When ZrO₂:Mg (Pca2₁, 3.12% cation-site substitution, 1.56% of O sites vacant for charge balance) ((111) film at +2% biaxial strain, one quasi-random Zr31MgO63 cell, uniform polarization reversal with the polar and spacer layers swapping roles) is calculated with r2SCAN (remark: the same calculation in r2SCAN+rVV10 missed its lab check; real films switch at far lower fields), the intrinsic switching field from the maximum slope of the energy path, forward is 6.7 MV/cm and the Ec (intrinsic, max. path slope, backward) is 4.9 MV/cm.

When vanadium at the Sn position in rutile tin(IV) oxide (charge +1) is calculated with PBEsol (partly with r2SCAN force constants) + T-matrix (remark: not checked against measurements; the defect's scattering is probably a little low; a weak resonance can come from the cell's size; the change in the bonds probably reaches beyond the atoms calculated), the resonance frequency for phonon scattering is 1.8 THz.

We ran r2SCAN+rVV10 on (Sc, Nb)-codoped t-ZrO₂ (P42/nmc) with dopants on 3.12% and 3.12% of cation sites, respectively (stress-free, one quasi-random Zr30ScNbO64 cell) and found that its density (ρ) is 6.037 g cm⁻³ and its effective polar-mode frequency is 206 1/cm.

When the reaction Hf(acac)* + Hacac(g) → Hf(acac)2* + H* (on O) at a top Hf atom (originally bonded to 5 O) on clean surface of amorphous HfO₂ (1.19 nm² cell) is calculated with RPBE//r2SCAN+rVV10 (remark: not checked against measurements; a state may be metastable; crowded by its periodic images; one patch of a glass that a learned potential made), the reaction energy of the ligand's uptake is 0.51 eV.

We ran rev-vdW-DF2//r2SCAN+rVV10 on H₂S adsorbed on 4H-SiC(0001) with monolayer OH termination of the top Si atoms (coverage 1.02 per nm², intact) (remark: not checked against measurements; an idealized termination) and found that its adsorption energy E_ads (negative = exothermic) is -0.20 eV.

When the aqueous cleavage of the Si-H bond of Si(OSiH3)3-H (a cluster model of silicon's native oxide) by water (helped by ethylenediamine) (3 further explicit waters, etchant at 1 mol/L, associative path) is calculated with LC-ωPBE-D3(BJ)/SMD//B3LYP-D4 (remark: this method missed its lab check), the activation free energy at 25 °C (largest rise from the reactants or any earlier minimum) is 65.6 kJ mol⁻¹ and the base-10 logarithm of the per-bond Eyring rate in s⁻¹ at 25 °C and an etchant concentration of 1 mol L⁻¹ is 1.3.

We ran LAK on r2SCAN geometries on a Ga atom (bonded to 4 O; 3.50 Å from the defect) at interstitial H (charge -1; as H on metal; nearest metals In at 1.9 Å, In at 2.1 Å, In at 2.9 Å, In at 3.0 Å and Zn at 3.4 Å) in amorphous In-Ga-Zn oxide (In:Ga:Zn = 4:1:1) (remark: such values missed their lab check; a learned potential made the glass; usually not the lowest form at this charge) and found that its ⁷¹Ga C_Q is 12.4 MHz.

When aqueous [Ga(C4H3O6)(H2O)3] (octahedral, singlet, ligand bound by 1 alcohol O and 2 carboxyl O, protonated at alcohol O; ligand, in any protonation state: L-tartrate) is calculated with ωB97M-V/SMD//B3LYP-D4 with no outer waters, the highest occupied orbital eigenvalue εH is -9.477 eV, the LUMO energy level (E_LUMO, potentially a diffuse state) is 0.460 eV, the continuum solvation energy is -366.2 kJ mol⁻¹ and the molecular electric dipole moment is 27.61 D.